At the r²SCAN level, a Be atom occupying a Si lattice site in 4H-silicon carbide (4H phase, -2 charge state, C_3v configuration) shows an average Be–C bond length over 4 bonds to the defect Be of 1.904 Å and a total magnetic moment (spin contribution) of 0 μB.